| Crystal | Symmetry | System | Theory | Result | observed |
|---|---|---|---|---|---|
| cubic perovskite calcium manganite | - | - | LDA+U | largest spin moment on one atom 2.875 μB | CaMnO3 (perovskite, Pnma): ordered moment 2.7 μB (for Mn, 97% of Mn as Mn4+) |
| BaBi2Nb2O11 | R-3m, no. 166 | - | PBE | volume 18.0 Å³/atom | - |
| ordered Mg0.25Cd0.25Zn0.5O | Amm2, no. 38 | +1% uniaxial strain along [100] | MACE-MPA-0 (machine-learned potential) | energy relative to the unstrained cell 0.419 meV/atom; uniaxial stress, positive in tension 0.956 GPa | - |
| ordered CdTe0.75Se0.25 | P-43m, no. 215 | - | PBE+D3(BJ) | lowest optical phonon at the zone centre (negative if imaginary) 21.87 cm⁻¹ | - |